DFT results

Calculations on the reaction Ir(CH2CHCHCH2)(Cp)* + O* → Ir(CH2CHCCH2)(Cp)* + OH* on Ir(211) precovered with 7.7 O per nm² (1.82 nm² cell) with rev-vdW-DF2 yield a d_TS(C-H), breaking bond of 1.43 angstrom, a hydrogen-oxygen distance in the activated complex (bond being formed) of 1.18 angstrom, a magnitude of the imaginary frequency at the transition state in the rigid-slab approximation of 1372 cm^-1, a net Bader charge of the adsorbate at the transition state of -0.08 e and a ZPE correction to the forward barrier of -0.22 eV.
Calculations on the reaction O-GaEt2* + H2O2 → O-GaEt(OOH)* + C2H6 (co-reactant's ligand exchange; following O-H* + GaEt3 → O-GaEt2* + C2H6; the grafted Ga is bonded to one O and one OH of the surface) on (101) face of α-cristobalite (SiO2) bearing 4.9 single silanols (≡Si–OH) per square nanometre (A_cell = 1.63 nm²) with rev-vdW-DF2//r2SCAN+rVV10 (remark: r2SCAN+rVV10 missed its lab check on barriers) yield a transition-state energy above the adsorbed reactants of 1.00 eV, a transition state energy E_TS referenced to the non-interacting reactants of 0.24 eV and an activation barrier for the reverse reaction, starting from the adsorbed products of 1.13 eV.
Calculations on an O atom (bonded to 3 In and 1 Ga; 3.45 Å from the defect) at interstitial H (charge -1; as a hydroxyl; nearest metals In at 2.5 Å, In at 2.5 Å, In at 2.5 Å, Ga at 2.9 Å and Ga at 3.1 Å) in amorphous In-Ga oxide (In:Ga = 1:2) with LAK on r2SCAN geometries (remark: such values missed their lab check; a learned potential made the glass; metals trap two of the electrons, and in HSE06 such forms are almost never as stable as charge +1; includes a lasting rearrangement of the glass; the sign means little, as η is near 1) yield a ¹⁷O quadrupolar coupling constant C_Q of -2.36 MHz.
Calculations on the nearest metal to an H on metal at an O vacancy holding two H (charge 0) in amorphous In-Ga-Zn-O (In:Ga:Zn = 1:1:2) with LAK on r2SCAN geometries (remark: such values missed their lab check; a learned potential made the glass; some sites include a lasting rearrangement of the glass) yield a ⁶⁷Zn nuclear quadrupole coupling constant C_Q (mean absolute value, 7 sites with Zn in that position) of 19.9 MHz, a 7-site minimum of the magnitude of C_Q = eQV_zz/h for Zn-67 where the atom in question is Zn of 13.1 MHz, a 7-site maximum of the magnitude of C_Q = eQV_zz/h for Zn-67 where the atom in question is Zn of 34.0 MHz and a 1σ spread in the magnitude of C_Q(⁶⁷Zn) across 7 Zn sites of 7.5 MHz.